Q: What does GGA-PBEsol give for trigonal Sc₅AlN₆ in No. 164?
A: The bulk modulus is 219 GPa.